Calculated properties

| Crystal | Space group | System | Theory | Remark | Result | measured |
|---|---|---|---|---|---|---|
| BiFeO3 | Pm-3m | - | PBEsol | - | net magnetic moment μ 0.56 Bohr magnetons per atom | BiFeO3 (perovskite): saturation moment per atom = 0.01 μB (in a saturating field, 5 K, weak ferromagnetism of canted antiferromagnet, epitaxial film, SQUID magnetometry) |
| ZrCoAs | F-43m | - | r2SCAN | - | calculated energy gap 1.38 eV | - |
| bcc Sb | - | - | r2SCAN | doubtful | mean Fermi velocity ⟨v<sub>F</sub>⟩ 14.79 10⁵ m/s; ΔE relative to Pm-3m 271.3 meV/atom | - |
| Ge<sub>2</sub>SiN<sub>4</sub> | I-42d | (100) biaxial strain, ε<sub>∥</sub> = -2.25%, ε<sub>⊥</sub> = 0 | HSE06@PBE | - | calculated energy gap 4.59 eV | - |
| SnGeSe4 | P-3m1 | +1.2% uniaxial strain along [0001] | LDA | - | V/N 23.1 A^3/atom | - |
| HfZrN2 | P4/mmm | -1% uniaxial strain along [100] | PBEsol+SOC | - | calculated energy gap 0.00 eV | - |
| Ge4TeSe3 | R3m | - | LDA | - | G<sub>VRH</sub> 33.06 GPa; isotropic Young's modulus in the Voigt–Reuss–Hill (VRH) scheme 81.16 GPa; second-order elastic constant C<sub>11</sub> 115.0 GPa; second-order elastic constant C<sub>12</sub> 27.77 GPa; second-order elastic constant C<sub>13</sub> 31.37 GPa; second-order elastic constant C<sub>33</sub> 57.64 GPa | - |
| CrTiCN | Cm | -1.2% biaxial strain in the (001) plane | PBEsol | - | longest Ti bond length in the first coordination shell 2.099 angstrom; strain along the (001) plane normal 0.716 % | - |
| Mn3NiN | Pm-3m | -0.75% uniaxial strain along [001] | PBEsol | doubtful | average DOS within approximately ±0.2 eV of the Fermi level 1.053 states/eV per atom | - |
| Mg<sub>2</sub>CdZn<sub>5</sub>O<sub>8</sub> | R3m | +0.75% equibiaxial strain in (0001) | PBE | - | V/N 12.9 A^3/atom | - |
| SiGe<sub>15</sub> | P3m1 | - | SevenNet-l3i5 (machine-learned potential) | - | V/N 23.6 A^3/atom | - |
| Co<sub>2</sub>NiCu | P-6m2 | - | PBE | - | net magnetic moment μ 0.99 Bohr magnetons per atom | - |
| Sr<sub>2</sub>HfZrO<sub>6</sub> | I4/m | - | SevenNet-l3i5 (machine-learned potential) | - | enthalpy of formation -3.31 eV per atom | - |
| Bi4 Cr1 Mo1 | #5 | +3% [001] uniaxial strain | LDA | doubtful: the run may have ended in a false, metastable or unconverged electronic or spin state | average DOS within approximately ±0.4 eV of the Fermi level 1.359 states/eV per atom; maximum atom-resolved spin moment 0.000 μ_B | - |
| Ni<sub>2</sub>SSe | P-6m2 | - | PBE | - | lowest q = 0 optical phonon frequency ν<sub>opt</sub> (minus sign if imaginary) 97.70 cm^-1 | - |
| K<sub>2</sub>PbBr<sub>6</sub> | P4/mnc | - | LAK | - | electron band mass 0.40 m_0 | - |